First-principles data

Task: estimate the HSE06 on r2SCAN geometries result for a Ga atom (bonded to 4 O at 1.77 to 1.85 Å) in a-InGaZnO4 (low density, 5.24 g/cc) (defect-free, quenched sample 5) (remark: such values missed their lab check; a learned potential made the glass).
Answer: ⁷¹Ga C_Q -15.4 MHz